Computed values

[r²SCAN+D3(BJ)] NbOCl2Br (space group C2/m), at 8 GPa (remark: without LO-TO splitting): highest zone-center phonon = 458 cm-1
[hybrid DFT (HSE06)] Sr2Fe2OS2H2 (space group I4/mmm) (remark: without LO-TO splitting): highest zone-center phonon = 946 cm-1
[DFT (r2SCAN)] InGa2P3 (space group I-4m2), -1.2% biaxial strain in the (001) plane (remark: without LO-TO splitting): highest zone-center phonon = 372 cm-1
[DFT (PBEsol)] MgCoGa (space group I4mm) (remark: without LO-TO splitting): highest zone-center phonon = 303 cm-1
[DFT (r2SCAN)] Ba2Ag2SeTeF2 (space group P4mm), +1.5% biaxial strain in the (100) plane (remark: without LO-TO splitting): highest zone-center phonon = 251 cm-1
[PET-MAD-S 1.6 (machine-learned potential)] RbLiHgF6 (space group P312) (remark: without LO-TO splitting): highest zone-center phonon = 466 cm-1
[PET-OMat-S (machine-learned potential)] Ag2SiTe3 (space group Imm2) (remark: without LO-TO splitting): highest zone-center phonon = 338 cm-1
[DFT (r2SCAN)] zincblende MgSe (space group F-43m), -1.2% biaxial strain in the (111) plane (remark: without LO-TO splitting): highest zone-center phonon = 279 cm-1
[MACE-MPA-0 (machine-learned potential)] Lu4Ir2AgAuC2 (space group I4/mmm) (remark: without LO-TO splitting): highest zone-center phonon = 905 cm-1
[PET-OMat-S (machine-learned potential)] NbNiSi (space group P63mc) (remark: without LO-TO splitting): highest zone-center phonon = 363 cm-1
[DFT (PBEsol)] SrPdAl3 (space group I4mm) (remark: without LO-TO splitting): highest zone-center phonon = 312 cm-1
[hybrid DFT (HSE06)] TiPtNiZn (space group I-4m2), -1.5% uniaxial strain along [100] (remark: without LO-TO splitting): highest zone-center phonon = 280 cm-1
[DFT (r2SCAN)] WFe2Ni (space group P4/mmm), at 5 GPa (remark: without LO-TO splitting): highest zone-center phonon = 289 cm-1
[DFT (r2SCAN)] Ni2ZrGe2 (space group I4/mmm) (remark: without LO-TO splitting): highest zone-center phonon = 294 cm-1
[DFT (PBEsol)] YBiO2S (space group P3m1) (remark: without LO-TO splitting): highest zone-center phonon = 439 cm-1
[DFT (r2SCAN)] Ga3BP3Sb (space group Amm2) (remark: without LO-TO splitting): highest zone-center phonon = 606 cm-1
[PBEsol+SOC] MoSi2-type Au2Al, -0.5% biaxial strain in the (001) plane (remark: without LO-TO splitting): highest zone-center phonon = 207 cm-1
[DFT (r2SCAN)] Rb2K2CdSb2 (space group R-3m) (remark: without LO-TO splitting): highest zone-center phonon = 217 cm-1
[DFT (r2SCAN)] LaYO2 (space group R-3m), at 4.5 GPa (remark: without LO-TO splitting): highest zone-center phonon = 592 cm-1
[DFT (PBEsol)] AgGa3As2Se2 (space group P-4m2) (remark: without LO-TO splitting): highest zone-center phonon = 270 cm-1
[PET-OMat-S (machine-learned potential)] MgNi4Sb (space group F-43m) (remark: without LO-TO splitting): highest zone-center phonon = 338 cm-1
[PET-OMat-S (machine-learned potential)] BeZn4Se3Te2 (space group Imm2) (remark: without LO-TO splitting): highest zone-center phonon = 470 cm-1
[EAM (force field)] Mg3Ni2Cu (space group Cmmm) (remark: without LO-TO splitting): highest zone-center phonon = 310 cm-1
[DFT (r2SCAN)] Cd2SSe (space group I4_1/amd), at 2 GPa (remark: without LO-TO splitting): highest zone-center phonon = 254 cm-1
[DFT (r2SCAN)] Rb3CdH5 (space group I4/mcm) (remark: without LO-TO splitting): highest zone-center phonon = 1432 cm-1
[DFT (PBEsol)] In2Ga2PSb3 (space group P3m1), +0.8% uniaxial strain along [0001] (remark: without LO-TO splitting): highest zone-center phonon = 301 cm-1
[SevenNet-0 (machine-learned potential)] Zr4N2SbS (space group P-6m2) (remark: without LO-TO splitting): highest zone-center phonon = 363 cm-1
[DFT (r2SCAN)] MgIn2 (space group C2/c) (remark: doubtful; without LO-TO splitting): highest zone-center phonon = 183 cm-1
[hybrid DFT (HSE06)] CuSnBi (space group F-43m), at 3 GPa (remark: without LO-TO splitting): highest zone-center phonon = 120 cm-1
[hybrid DFT (HSE06)] Fe2BiSbO8 (space group Immm), +0.8% uniaxial strain along [100] (remark: without LO-TO splitting): highest zone-center phonon = 741 cm-1
[hybrid DFT (HSE06)] K2Li2SeTe (space group P4mm), -2.4% uniaxial strain along [110] (remark: without LO-TO splitting): highest zone-center phonon = 356 cm-1
[PET-OMAD-S (machine-learned potential)] Ta3VC2 (space group Pm) (remark: without LO-TO splitting): highest zone-center phonon = 717 cm-1